SevenNet-l3i5 (machine-learned potential) run on PdSeTe(001) surface (C2/m, No. 12), 17.3-Å-thick slab finished: surface energy = 0.23 J/m2
PET-MAD-S 1.6 (machine-learned potential) run on CLi(010) surface (Immm, No. 71), 21.7-Å-thick slab finished: surface energy = 0.95 J/m2
PBE+D3(BJ) run on SnSiO4 (Cmmm), (010) surface, 12.9 Å film (remark: doubtful: it includes the strain energy of another functional's geometry) finished: surface energy = 1.42 J/m2
vdW-DF run on LiNbO3-type LiO3Ta(11-20) surface, 5.2-Å-thick slab (remark: doubtful: it includes the strain energy of another functional's geometry) finished: surface energy = 1.05 J/m2
DFT-LDA run on AsBGaSb(11-20) surface (R3m, No. 160), 3.8-Å-thick slab finished: surface energy = 0.75 J/m2
EAM (force field) run on D022 Al3Zr(100) surface, 5.9-Å-thick slab finished: surface energy = 1.03 J/m2
DFT (PBE) run on Pb2SeTe (Pmc21), (110) surface, 6.3 Å film (remark: doubtful: it includes the strain energy of another functional's geometry) finished: surface energy = 0.08 J/m2
DFT (PBEsol) run on LiO2Ti(100) surface (I4_1/amd, No. 141), 6.1-Å-thick slab (remark: doubtful: it includes the strain energy of another functional's geometry) finished: surface energy = 1.16 J/m2
PBEsol+D3(BJ) run on AlBN2 (R3m), (11-20) surface, 4.3 Å film (remark: doubtful: it includes the strain energy of another functional's geometry) finished: surface energy = 2.21 J/m2
DFT-LDA run on IrO4Ru(010) surface (Cmmm, No. 65), 12.6-Å-thick slab (remark: doubtful: it includes the strain energy of another functional's geometry) finished: surface energy = 1.89 J/m2
DFT (PBEsol) run on rock-salt AsY(001) surface, 11.7-Å-thick slab finished: surface energy = 0.78 J/m2
DFT (PBEsol) run on NbO4Ti(100) surface (Cmmm, No. 65), 6.6-Å-thick slab finished: surface energy = 0.64 J/m2
DFT (PBE) run on fcc Cu(001) surface, 5.4-Å-thick slab finished: surface energy = 1.45 J/m2; vs measured: Cu (Fm-3m): mean surface energy = 1.65 J/m² (solid-vapor)
DFT-LDA run on Ga2Al3P3As2 (Imm2), (100) surface, 7.9 Å film (remark: doubtful: it includes the strain energy of another functional's geometry) finished: surface energy = 0.96 J/m2
DFT (PBEsol) run on cubic NZr(110) surface, 8.1-Å-thick slab finished: surface energy = 2.95 J/m2
PET-OMat-S (machine-learned potential) run on B2FeNi(010) surface (Pmc2_1, No. 26), 3.9-Å-thick slab finished: surface energy = 2.31 J/m2
PET-OMat-S+D3(BJ) (machine-learned potential) run on AgO4I (I-42m), (110) surface, 3.7 Å film finished: surface energy = 0.29 J/m2
PET-MAD-S 1.6 (machine-learned potential) run on MoN2Nb(11-20) surface (P-6m2, No. 187), 7.3-Å-thick slab finished: surface energy = 1.88 J/m2
SevenNet-l3i5+D3(BJ) (machine-learned potential) run on wurtzite InSb(10-10) surface, 15.7-Å-thick slab finished: surface energy = 0.45 J/m2
DFT (PBE) run on MgN2Ru(11-20) surface (R3m, No. 160), 8.2-Å-thick slab finished: surface energy = 0.50 J/m2
WC run on Co(111) surface (Fm-3m, No. 225), 10.0-Å-thick slab (remark: doubtful: it includes the strain energy of another functional's geometry) finished: surface energy = 2.49 J/m2; vs measured: Co (Fm-3m): mean surface energy = 2.282 J/m² (high temperature, near melting point)
DFT (PBEsol) run on GeSb2Se2Te2(10-11) surface (R-3m, No. 166), 10.6-Å-thick slab finished: surface energy = 0.29 J/m2
r2SCAN meta-GGA run on CCrNb(100) surface (P4/nmm, No. 129), 7.7-Å-thick slab (remark: doubtful: it includes the strain energy of another functional's geometry) finished: surface energy = 3.37 J/m2
PBE+D3 run on ZnHgSTe (P3m1), (11-20) surface, 6.5 Å film (remark: doubtful: it includes the strain energy of another functional's geometry) finished: surface energy = 0.40 J/m2